Calculated properties

When RuPSe [P2_1/c] is calculated with r2SCAN, averaged at 300 K, the average hole effective mass is 0.65 m_0.

When RhAsTe [P213] is calculated with r2SCAN+rVV10, averaged at 300 K, the average hole effective mass is 0.31 m_0.

We ran r2SCAN+D4, averaged at 300 K on CdIBr [Pmmn] and found that its average hole effective mass is 1.38 m_0.

When half-Heusler ZrPdSn is calculated with r2SCAN, averaged at 300 K, the average hole effective mass is 0.76 m_0.

When ordered Ba2CdSb0.5As1.5 [Cm] is calculated with r2SCAN+rVV10, averaged at 300 K, the average hole effective mass is 0.40 m_0.

When Pb2TeO5 [C2/c] is calculated with r2SCAN, averaged at 300 K, the average hole effective mass is 1.58 m_0.

When YSBr [Pmmn] is calculated with r2SCAN, averaged at 300 K, the average hole effective mass is 0.65 m_0.

When potassium palladium oxide (K2PdO2) [Immm] is calculated with r2SCAN+rVV10, without spin-orbit coupling, averaged at 300 K, the average hole effective mass is 2.34 m_0.

We ran r2SCAN+rVV10, averaged at 300 K on double perovskite Cs2BiInBr6 and found that its average hole effective mass is 0.06 m_0.

We ran r2SCAN+rVV10, averaged at 300 K on Tl2ZnSe2 [P-4m2] and found that its average hole effective mass is 0.36 m_0.

We ran r2SCAN+rVV10, averaged at 300 K on RbCu3S2 [C2/m] and found that its average hole effective mass is 0.82 m_0.

We ran r2SCAN+rVV10, averaged at 300 K on GaSeCl [Pnnm] and found that its average hole effective mass is 2.26 m_0.

When HgGa4As4Se [R3m] is calculated with r2SCAN+rVV10, averaged at 300 K, the average hole effective mass is 0.44 m_0.

When ScNbIr2Bi2 [I-42d] is calculated with r2SCAN+rVV10, averaged at 300 K, the average hole effective mass is 1.14 m_0.

We ran r2SCAN, averaged at 300 K on orthorhombic CaZrO3 [Pnma] and found that its average hole effective mass is 2.71 m_0.

We ran r2SCAN+rVV10, averaged at 300 K on chalcopyrite CdSiAs2 and found that its average hole effective mass is 0.29 m_0.